DFT results

formula & symmetry & case & functional & remark & result \\
\hline
aqueous cleavage of the Si-O bond of Si(OH)2-O in the ring Si(OH)2O(SiH2O)4 (a cluster model of SiO2) by HF with H3O⁺ & - & associative reaction path, 1 M etchant as a preformed complex, 3 added explicit waters & LC-ωPBE-D3(BJ)/SMD//B3LYP-D4 & this method missed its lab check; the change with temperature is unreliable & log10 of the Eyring rate constant per bond (s⁻¹) at 80 °C and 1 M preassociated etchant 1.3 \\
wurtzite GaN & P63mc & interstitial Ni, charge +2, spin 1, about C3v symmetry, nucleus: Ga with 4 N at 1.93 to 2.01 Å, 3.93 Å from the atom with the most spin, mean of 3 alike & hybrid DFT (HSE06) & the isotropic part lacks core polarization & ⁶⁹Ga isotropic hyperfine coupling 6.65 MHz; dipolar hyperfine coupling T(⁶⁹Ga) (A∥ = A_iso + 2T) 1.56 MHz \\
low-density a-InGaZnO₄ (ρ = 4.75 g/cm³) & - & O atom (bonded to 2 In and 2 Zn; 3.69 Å from the defect) at an O vacancy holding one H (charge +1; as H on metal; the missing O was bonded to 2 In and 1 Ga; nearest metals Ga at 1.9 Å, In at 2.4 Å, In at 2.9 Å, Zn at 3.3 Å and Zn at 4.0 Å) & HSE06 on r2SCAN geometries & such values missed their lab check; a learned potential made the glass & ¹⁷O quadrupolar coupling constant C_Q -2.77 MHz \\
HCO* → CH* + O* on the Si-terminated TaSi₂(10-12) surface & - & - & harmonic transition-state theory on RPBE//rev-vdW-DF2 & the surface itself rearranges & log₁₀(k_−1/s⁻¹), reverse step, per site with θ = 1 for each reacting adsorbate, T = 300 °C -5.2 \\
sapphire (Al₂O₃) & - & Fe-for-Al substitution (Fe_Al), μ_tot(q = +1) = 2 μB, μ_tot(q = 0) = 3 μB, q = 0 in a metastable atomic configuration & hybrid DFT (HSE06) & a lower electronic state was found; such values missed their lab check & emission bandwidth at 0 K for electron capture by a center of charge +1 0.83 eV \\
clean W(110) surface & - & reaction MoCl5 → MoCl4* + Cl* at a full inhibitor layer of dichlorodimethylsilane (bound by SiMe2Cl2 → SiC2H6* + 2 Cl*; 2.0 per nm²), simulation cell cross-section 1.48 nm² & optB88-vdW//r2SCAN+rVV10 & not checked against measurements; the inhibitors move aside, over an unknown barrier & E(adsorbed products) − E(separated reactants) -3.60 eV \\
3R-MoS₂ & - & interstitial Ru (Ruᵢ), best-case growth conditions for incorporation, μ_Ru = 0 eV with the elemental standard state as zero & r2SCAN+rVV10 with HSE06 band edges & a lower state may be missing; an unsure finite-size correction; not checked against measurements & ΔEf(q = +3) with the Fermi energy at the VBM 2.06 eV \\
Cr–Ge pair (neutral atoms, isolated) & - & lowest electronic state found, relative to the separated-atom limit & scalar-relativistic Hartree-Fock & not checked against measurements & interatomic potential at 1.2 Å 44.45 eV; interatomic potential at 1.3 Å 28.99 eV; interatomic potential at 1.4 Å 19.23 eV; interatomic potential at 1.5 Å 12.90 eV; interatomic potential at 1.6 Å 8.690 eV; interatomic potential at 1.8 Å 3.860 eV \\
(-111) crystal plane of beta-phase ZrF₄, as a surface & - & reaction Zr* + 4 F* + HNMe2(g) → Zr vacancy + ZrF3(NMe2)(g) + HF(g) at a top Zr atom (originally bonded to 6 F), 1.80 nm^2 surface supercell & RPBE//r2SCAN+rVV10 & r2SCAN+rVV10 missed its lab check on which materials etch & overall energy of reaction per atom etched 1.72 eV \\
L12 TaRh₃ & - & - & r2SCAN + Boltzmann transport with electron-phonon scattering & this method missed its lab check on Hall coefficients for a constant mean free path & weak-field ordinary Hall coefficient at 295 K 3.96 ×10⁻¹⁰ m³/C; Hall mobility limited by electron-phonon scattering at T = 295 K 48 cm²/Vs \\
Co(cyclo[CCHCHCHCH]) adsorbed on Co/Si-terminated CoSi(100) precovered with 13.7 Si per nm² & - & cell cross-section 1.17 nm^2 & rev-vdW-DF2 & the surface itself rearranges & shortest Co–Si bond length between adsorbate and surface 2.22 angstrom; shortest C–Si bond length between adsorbate and surface 1.89 angstrom; maximum Co-C bond length within the adsorbate 2.13 angstrom; longest C–C bond in the adsorbed species 1.45 angstrom \\
B1 MgO with 6 substitutional Be on the Mg sublattice per 16-formula-unit supercell & - & single quasirandom supercell, lattice fixed at its zero-stress parameters, P1 symmetry, a ≤ b ≤ c in pseudocubic notation, single-domain state at 0 K & r2SCAN+rVV10 with PBEsol's Born charges and ε∞ & this method missed its lab check; the rock-salt cell is probably only metastable; the rock-salt cell is far from its ideal form; r2SCAN+rVV10 misses the rise in permittivity seen in real (Be,Mg)O films & mean static dielectric constant ε0 9.40; static εr (E ∥ a) 7.68; static κ along the b axis 11.0; c-axis static dielectric constant 9.50 \\